Simulation summary

TiWRuIr (space group P4mm) / r²SCAN+SOC / density of states within about 0.2 eV of the Fermi energy: 0.862 states/eV per atom / average Fermi velocity: 2.908 10⁵ m/s
ordered Ga$_{0.25}$Al$_{0.75}$As (space group No. 215) / r2SCAN meta-GGA (remark: doubtful: it includes the strain energy of another functional's geometry) / E$_f$: -0.59 eV atom⁻¹
MoRuTi$_2$ (space group No. 123) / r2SCAN meta-GGA / lowest ω$_{opt}$(Γ) (< 0 if imaginary): 147.9 cm⁻¹ / ab-plane electron-phonon resistivity at 300 K: 11.05 micro-ohm cm / phonon-limited resistivity along the c axis at 300 K: 12.92 micro-ohm cm / electron-phonon coupling constant λ: 0.478 / average distance an electron travels between collisions at 300 K: 6.892 nm
rock-salt stannous telluride / DFT (PBE) / Voigt-Reuss-Hill Poisson ratio ν$_{VRH}$: 0.228 / longitudinal wave speed c$_L$ in a polycrystal: 3.548 km s⁻¹ / transverse elastic wave velocity in the polycrystal: 2.107 km s⁻¹ / Debye temperature from elastic constants: 217.2 K [observed: Poisson's ratio = 0.3 (ultrasonic pulse echo), longitudinal speed of sound = 3.23 km/s (298 K), transverse speed of sound = 1750 m/s (ultrasonic pulse echo), Debye temperature = 150 K (rock salt, 300 K)]